formula  space group  case  theory  remark  result
CaCr2O4  Pnma  (201) surface  r2SCAN  may be polar  specific surface energy 2.0 J/m²
Ti5VFe4  R-3m  (01-12) surface  r2SCAN  -  specific surface energy 2.5 J/m²
intermetallic BaGa  R-3m  -  optB86b-vdW  -  total magnetic moment per atom 0.0 μB per atom
chalcopyrite ZnGeSb2  -  wavelength: 633, thickness: 10  PBEsol  only rough, in a semimetal  Ep,mid/Ep,max of the three principal plasma energies 0.95
YAuO2 (yttrium gold oxide)  P63/mmc  -  r2SCAN  -  largest principal value of the r2SCAN BTE lattice thermal conductivity tensor at room temperature 9.05 W/(m K)
barium azide  P21/m  -  DD-r2SCANH with spin-orbit coupling  -  calculated VBM–CBM gap 6.7 eV
Tm3GaN (thulium gallium nitride)  Pm-3m  (110) slab  r2SCAN  -  vacuum work function 2.9 eV
CsTlMnCl4 (cesium thallium manganese chloride)  P4/nmm  -  r2SCAN+U  -  heat of formation -1.7 eV/atom